[r²SCAN] (10-10) Sc3Zn4Si2 surface (P-62m, hexagonal), slab thickness = 5.6 Å: workfunction = 3.5 eV
[r²SCAN] K2Cd3SnP4 (P1), neutral Ar interstitial, 30-atom cell, from the pure elements: energy of formation = 2.5 eV
[r²SCAN] (010) Ca2Ni surface (Pnma, orthorhombic), slab thickness = 3.9 Å: density of states N(E) averaged over approximately EF ± 0.2 eV = 0.812 states/eV per atom
[r²SCAN] TiRuP (P31m, trigonal), tellurium substitutional on phosphorus (next to 6 Ru and 3 Ti), site fraction 1/9: density of states N(E) averaged over approximately EF ± 0.4 eV = 0.597 states/eV per atom
[TM] SnNi3S2Se2 (C2, monoclinic), neutral sulfur monovacancy, simulation box of 32 atoms: density of states N(E) averaged over approximately EF ± 0.4 eV = 0.825 states/eV per atom
[r²SCAN] ordered TiAuAl0.75In0.25 (Imm2, orthorhombic): formation energy = -0.5 eV atom⁻¹
[rVV10] Zr2Sn3S5Se5 (Cm, monoclinic), 2D sheet, 2-layer: computed energy gap = 0.0 eV
[HSE06] delafossite AgGaO2 (R-3m, rhombohedral), tellurium substitutional on gallium, site fraction 1/13: energy of substitution = 5.7 eV